Task: estimate the revPBE result for chromium(III) fluoride (CrF3) in R-3c.
Answer: largest spin moment on one atom 2.388 μB
As measured, CrF3 (R-3c) has an ordered moment of 3 μB (rhombohedral VF3 type, for Cr, neutron diffraction).